Simulation summary

[r2SCAN meta-GGA] Ba2GaBiO6 in Fm-3m, cubic: ΔEf = -2.20 eV per atom
[vdW-DF3-opt1] RbPbSbBr2Cl4 in C2, monoclinic: ΔEf = -1.33 eV per atom
[MS2] InAl2NAs2 in I-4m2, tetragonal: ΔEf = -0.40 eV per atom
[HSE06 hybrid DFT] L12 TiIr3 in Pm-3m, cubic: ΔEf = -0.88 eV per atom
[TM] CdIn2SiO6 in R-3, rhombohedral: ΔEf = -1.86 eV per atom
[GGA-PBEsol] YPt2Al3 in P6/mmm, hexagonal: ΔEf = -1.01 eV per atom
[HSE06 hybrid DFT] LaRhSi3 in I4mm, tetragonal: ΔEf = -0.96 eV per atom
[HSE06 hybrid DFT] InPO2S2 in P1: ΔEf = -1.25 eV per atom
[MACE-MPA-0 (machine-learned potential)] CsMgAuSeS in C2/m, monoclinic: ΔEf = -1.03 eV per atom
[GGA-PBEsol] Nb6CN2 in P312: ΔEf = -0.93 eV per atom
[r2SCAN meta-GGA] TiGeAs in I4mm, tetragonal: ΔEf = -0.46 eV per atom
[rVV10] CdGe2SeTe2 in P3m1, trigonal: ΔEf = -0.21 eV per atom